formula	space group	case	functional	remark	result
OH-covered amorphous HfO$_{2}$ (6.7 nm⁻²) whose OH was then replaced by Br at 0.8 nm⁻²	-	recoil ejection of HfBr from the surface, kick along the outward normal to the group HfBr as a whole, which has 6 Hf-O bonds to the surface and whose Hf lies 2.37 Å below the highest atom, 1.19 nm² cell at 0 K	r²SCAN	a learned potential made the glass; on a coarse k-mesh that may miss the band edges	calculated pre-kick E$_{gap}$ of the slab 4.31 eV
the reaction NH3* + Br* → NH2* + HBr* on Mo(321) precovered with 6.3 Br per nm²	-	1.11 nm² cell	optB88-vdW//rev-vdW-DF2	the same calculation in rev-vdW-DF2 missed its lab check on clean surfaces' barriers; it binds differently on the clean surface; the clean surface's value is doubtful	transition-state destabilization relative to the clean surface, both energies referenced to the gas (positive = less stable) 1.19 eV
α-cristobalite SiO2(101) with 4.9 single silanols per nm²	-	N atom (in C5H12CuNO; bonded to 3 C and Cu) of the adsorbed product of the step O-H* + Cu(dmap)2 → O-Cu(dmap)* + Hdmap (dmap = 1-dimethylamino-2-propoxo), coverage 0.61 per nm²	PBEsol ΔSCF on r2SCAN+rVV10 geometries	not checked against measurements; the product may have lower forms	N 1s binding energy shift relative to N bonded to 3 H in gas-phase NH$_{3}$ 1.00 eV
NH$_{4}$⁺-assisted Ti–O cleavage by aqueous HF$_{2}$⁻ in the Ti(OH)$_{3}$-OTi(OH)$_{3}$ model of TiO$_{2}$	-	3 further explicit waters, etchant at 1 mol/L, its parts already together, a path on which the metal first binds the new group	ωB97M-V/SMD//B3LYP-D4	this method missed its lab check; B3LYP-D4 and ωB97M-V disagree, so the saddle may be misplaced; the metal has fewer neighbors than in many solids, so may react far more easily than its film; the metal may hold too few waters; ωB97M-V's barriers on metals are below measured ones; forms with a further bridge, which can be much lower, were left out	ΔG‡ at 25 °C (maximum rise in G from the reactants or any prior minimum) 59.3 kJ/mol; log10 of the pseudo-first-order Eyring rate constant per bond in s⁻¹ at 25 °C and 1 mol/L preassociated etchant 2.4
gaseous MoO2I	-	name: iododioxomolybdenum	binary-encounter-Bethe (BEB) theory on G0W0 levels//ωB97X-D3(BJ)	not checked against measurements	total electron ionization cross section at 70 eV 12.5 Å²; total electron ionization cross section at 100 eV 12.2 Å²; total electron ionization cross section at 200 eV 9.77 Å²; total electron ionization cross section at 500 eV 5.81 Å²; total electron ionization cross section at 1000 eV 3.55 Å²
Al3 Nb1	I4/mmm	W-on-Al substitution, the lowest of the inequivalent sites, rich limits set by the pure elements or spontaneous vacancies, ignoring other compounds	r²SCAN	not checked against measurements	solution energy of W under Nb-rich conditions, relative to bulk W 1.71 eV; solution energy of W under Al-rich conditions, relative to bulk W 2.36 eV
cubic diamond (C)	-	Ga on a lattice site, charge 0, spin 1/2, about C3v symmetry, nucleus: C with 4 C at 1.52 to 1.55 Å, 5.29 Å from the atom with the most spin, mean of 3 alike	HSE06	-	isotropic ¹³C hyperfine coupling constant 3.00 MHz; b(¹³C) (where A∥ = a + 2b) 1.23 MHz; local spin population from Voronoi analysis 0.008 electrons; site-projected net spin of s character (PAW sphere) 0.001 electrons; p contribution to the site's PAW-sphere spin magnetisation 0.005 electrons
4H-SiC	-	Au-on-Si substitution, 4H polytype, charge +1, spin 1, on the hexagonal site of Si, about Cs symmetry, nucleus: C with 3 Si at 1.87 to 1.90 Å and 1 Au at 2.09 Å, 3.45 Å from the atom with the most spin, mean of 2 alike	r2SCAN on HSE06 geometries	the ground state is unsure; in a test radical the isotropic part was over 25% off the all-electron value	isotropic ¹³C hyperfine coupling constant 11.2 MHz; b(¹³C) (where A∥ = a + 2b) 6.92 MHz
orthorhombic Sb2Se3	Pnma	Bi on Sb's site, on the 4c site with 6 Se neighbours at a mean 2.95 Å, in the growth that favours it most, with chemical potentials relative to the elements of -0.37 eV for Bi and 0 eV for Sb	r2SCAN+rVV10 with HSE06 band edges	the defect may not keep this charge in a larger cell; not checked against measurements	defect formation energy of the -1 charge state for E$_{F}$ at the valence band edge 1.59 eV; defect formation energy of the -2 charge state for E$_{F}$ at the valence band edge 3.17 eV
cubic Sc2O3	Ia-3	W migration by the interstitial mechanism, path: the lowest for long-range travel, charge +2	PBEsol	the supercell may bias an open shell's anisotropy; not checked against measurements	lowest principal value of the migration dipole tensor, P$_{saddle}$ − ⟨P$_{ground}$⟩ with the ground state averaged over its orientations (positive when it dilates the lattice) -15.2 eV; intermediate principal value of the saddle-point elastic dipole tensor relative to the orientation-averaged ground state (positive = expansive) -0.5 eV; highest principal value of the activation elastic dipole tensor (saddle point minus orientation-averaged ground state, positive for expansion) 6.7 eV
wurtzite AlN with In on 16.7% of the cation sites and La on 16.7% of the cation sites	-	stress-free, one quasi-random Al32In8La8N48 cell	r2SCAN+rVV10	-	mean atomic charge of Al from Bader analysis 2.48 e; mean atomic charge of In from Bader analysis 1.50 e; mean atomic charge of La from Bader analysis 1.81 e; mean atomic charge of N from Bader analysis -2.21 e
rupture of the Si–N bond of Si(OSiH$_{3}$)(NH$_{2}$)$_{2}$-NHSiH$_{3}$ (a model cluster for silicon oxynitride) by a water molecule with the aid of NH$_{3}$ in aqueous solution	-	3 further explicit waters, etchant at 1 mol/L, associative path	PBE0-D3(BJ)/SMD//B3LYP-D4	this method missed its lab check	Gibbs free energy of the reactant complex relative to the separated reactants at 25 °C 15.9 kJ/mol; free energy of the Si–O bond-forming transition state TS1 relative to the isolated reactants at 25 °C 48.4 kJ/mol; ΔG(INT1, adduct) at 25 °C relative to separated reactants 42.5 kJ/mol; Gibbs free energy of the second intermediate (adduct) relative to the separated reactants at 25 °C 41.2 kJ/mol; Int3 adduct free energy vs. free reactants (25 °C) -6.1 kJ/mol; ΔG$_{TS4}$ relative to the sum of the isolated reactants (H transfer, T = 25 °C) 39.8 kJ/mol
single S atom inserted into amorphous WSi$_{2}$	-	mean over cells, without zero-point energy	PBEsol on rescaled r2SCAN geometries	not checked against measurements; a most stable site has a host atom moved to another place, and a lower one may have been missed; for H in metallic glasses such barriers are mostly above the measured ones; a learned potential made the glass	diffusion energy barrier 3.22 eV
pristine (110) facet of GaP	-	reaction NH3(g) → NH2* + H* (dissociative adsorption; NH2 goes to the Ga atom and H to the P atom) at two bonded surface atoms (bare Ga and bare P), 1.25 nm² cell	transition-state theory on rev-vdW-DF2//r2SCAN+rVV10	r2SCAN+rVV10 missed its lab check on barriers	log10 of the pseudo-first-order rate constant (s⁻¹) for reaction of a free site with the gas at 1 Torr and 400 °C -1.6; log10 of the pseudo-first-order rate constant (s⁻¹) for reaction of a free site with the gas at 1 Torr and 550 °C -0.8; log10 of the pseudo-first-order rate constant (s⁻¹) for reaction of a free site with the gas at 1 Torr and 700 °C -0.2; lg(k/s⁻¹) for passage over the barrier from the adsorbed state at 400 °C 0.0; lg(k/s⁻¹) for passage over the barrier from the adsorbed state at 550 °C 2.3; lg(k/s⁻¹) for passage over the barrier from the adsorbed state at 700 °C 4.0
antipolar Pbca ZrO$_{2}$ (100) slab in vacuum (6 cation layers)	-	indexed on a 10.1 × 5.3 × 5.1 Å cell, bare	LDA on r2SCAN+rVV10 geometries	not checked against measurements; it may have no barrier to the lower form; only metastable	surface energy σ (mean of both faces) 1.95 J/m^2; energy difference E − E$_{m}$ (m: bulk monoclinic P21/c phase) 569.0 meV per cation; unsigned vacuum potential jump ΔV$_{vac}$ between opposite faces 0.00 eV
β-Si3N4(0001) with 6.0 NH2 and 6.0 NH per nm²	-	etch step (*N)2(*NH)Ti(NH2) + HF(g) + H2O(g) → (*N)2(*NH)TiF + H2O(g) + NH3(g) (HF replacing NH2, with H2O as the proton's relay; Ti in place of the reacting Si atom), 1.50 nm² cell	HSE06-D3(BJ)//r2SCAN+rVV10 with a CCSD(T) cluster correction	not checked against measurements; a proton is already shared or passed in the adsorbed state	E$_{coads}$ (both molecules before reaction, negative when bound) -1.51 eV